With PBEsol, we obtain for CoSn2 (I4/mcm) (-3% uniaxial strain along [110]) a calculated bandgap energy of 0.00 eV.

Calculations on Ca6S5Se (C2/m) (at 4 GPa) with HISS yield a calculated bandgap energy of 3.65 eV.